Calculated properties

bare W(110) surface, reaction [C4H9S]* + Al(iBu)3 → iBu* + [C4H9S]Al(iBu)2 (Al(iBu)3 = triisobutylaluminium) at a full inhibitor layer of butanethiol (bound by BuSH → C4H9S* + ½ H2; 6.1 per nm²), 1.48 nm² surface unit cell, gas-phase pressure of 10 Pa | transition-state theory on rev-vdW-DF2//r²SCAN+rVV10 (remark: not checked against measurements; an inhibitor lifts off the surface, over an unknown barrier; from a constrained structure, not a true saddle; with estimated vibrations) | log10(k/s⁻¹) from the adsorbed state at 250 °C: -44.1